Calculated properties

MgZnO2 in Pmc21, W on Mg's site, an ordered alloy
functional: r²SCAN
Bader charge of the W atom (defect charge +4): 2.99 e
Bader charge of the W atom (defect charge +3): 2.63 e
Bader charge of the W atom (defect charge +2): 2.27 e
Bader charge of the W atom (defect charge +1): 1.85 e

Ga7AlAs8 in F-43m, W on Ga's site, an ordered alloy, on the 4a site with 4 As neighbours at a mean 2.46 Å
functional: r²SCAN
Bader charge of the W atom (defect charge +1): 0.98 e
Bader charge of the W atom (defect charge -1): 0.76 e

HfSiO4 in I41/amd, W on Hf's site
functional: r²SCAN
Bader charge of the W atom (defect charge +2): 3.22 e
Bader charge of the W atom (defect charge +1): 2.92 e
Bader charge of the W atom (defect charge 0): 2.54 e
Bader charge of the W atom (defect charge -1): 2.08 e